Computed values

ωB97M-V/C-PCM//B3LYP-D4 predicts that the aqueous cleavage of the Si-Si bond of SiF2-Si on an edge of a ten-atom cage cut from silicon and capped with H, as on a (100) face (a cluster model of silicon) by acid hydrolysis with H3O⁺ (3 further explicit waters, etchant at 1 mol/L, an alternative to the lowest path found, associative path) (remark: this method missed its lab check; rough, as a constrained structure stands in for a saddle; probably too high, as the hydronium must stay beside the bond) has a ΔG‡(25 °C, largest rise from reactants or any earlier minimum) of 166.6 kJ mol⁻¹. RPBE gives a dangling bond of Si3≡Si• type near the Si(001)/HfO$_2$ interface (0.7 Å into the Si from interface 2, the lower (001) face of Si against HfO2, total charge 0, reaction: Si• + H2S → Si-SH + H) (remark: one path at one site in one model; the released atom ends up bonded, not free; not checked against measurements) an E$_{FS}$ relative to neutral DB + H$_2$S(g) of 0.35 eV. HSE06 hybrid DFT gives a C dangling bond (backed by three C) with added H near the interface of SiO2 on diamond(111) (0.9 Å into the diamond from interface 2) (remark: one site in one model; a lower structure may be missing; not checked against measurements) a binding energy (positive if bound) relative to interstitial H 3.0 Å into the diamond (Fermi level at the VBM of diamond) of 5.69 eV, a binding energy (positive if bound) relative to interstitial H 3.0 Å into the diamond (Fermi level at mid-gap of diamond) of 7.19 eV and a binding energy (positive if bound) relative to interstitial H 3.0 Å into the diamond (Fermi level at the CBM of diamond) of 3.71 eV. harmonic transition-state theory on r2SCAN+rVV10//rev-vdW-DF2 predicts that the reaction Al(C2H5)3* → Al(C2H5)2* + C2H5* on Al-terminated γ-TiAl(110) precovered with 2.9 CH3CH(CH3)O per nm² (1.37 nm² cell) (remark: the same calculation in rev-vdW-DF2 missed its lab check on clean surfaces' barriers; it may split as it lands; the saddle has no imaginary mode on a rigid slab; the slab's lower magnetic state isn't used; may be too fast, as any rise to the separated fragments isn't counted) has a log10 of the forward rate coefficient in s⁻¹ at 200 °C of 10.7, a log10 of the forward rate coefficient in s⁻¹ at 300 °C of 10.8 and a log10 of the forward rate coefficient in s⁻¹ at 400 °C of 10.9. HSE06 hybrid DFT gives the F$_{\mathrm{O}}$–F$_{\mathrm{i}}$ center in monoclinic InGaZnO$_4$ (P2/m) (with its cations ordered, on the O site with 2 Ga + 2 Zn neighbours at a mean 1.99 Å, net spin 1 μB at charge +1 and 0 μB at charge 0) (remark: from an extrapolated curve; such barriers missed their lab check, and real ones can be far lower) a Marcus activation energy for electron capture by the defect in charge state +1 of 0.29 eV, a classical barrier for hole capture at charge state 0 (configuration-coordinate diagram) of 0.09 eV and an activation barrier for capture of a hole at charge 0, Marcus model of 0.12 eV. ωB97M-V/SMD//B3LYP-D4 predicts that the breaking of the silicon-hydrogen bond in Si(SiH$_3$)(SnH$_3$)(OH)-H (a molecular model of SiGeSn) by the F⁻ ion in water (3 further explicit waters, etchant at 1 mol/L, associative path) (remark: this method missed its lab check) has a Gibbs energy change ΔG for forming the prereaction complex from the separated reactants at 25 °C of 18.8 kJ mol⁻¹, a free energy of the adduct intermediate relative to the isolated reactants at 25 °C of 29.0 kJ mol⁻¹, a TS2 free energy referenced to the infinitely separated reactants (Si–H bond rupture and 3-fold H transfer, 25 °C) of 88.1 kJ mol⁻¹ and a G$_{rel}$ of the product complex (25 °C, reference: infinitely separated reactants) of -41.9 kJ mol⁻¹. r2SCAN meta-GGA predicts that antipolar orthorhombic (Pbca) ZrO$_2$ doped with 3.12 cat.% Zn, charge-compensated by oxygen vacancies on 1.56% of the O sites (clamped to the polar phase's (001) plane at -2% biaxial strain, in its own lowest orientation, one quasi-random Zr31ZnO63 cell) (remark: not checked against measurements) has a relative energy with respect to the ferroelectric Pca2_1 film of -34.1 meV per formula unit. HSE06 hybrid DFT predicts that the Ga$_{\mathrm{Al}}$–V$_{\mathrm{N}}$ center in wurtzite AlN (P6$_3$mc) (charge +2, spin 1/2, about Cs symmetry, nucleus: Al with 4 N at 1.88 to 1.89 Å, 3.13 Å from the atom with the most spin) (remark: the isotropic part lacks core polarization) has a ²⁷Al isotropic hyperfine coupling constant of 10.8 MHz and a ²⁷Al dipolar hyperfine coupling b (A$_∥$ = a$_{iso}$ + 2b) of 0.40 MHz.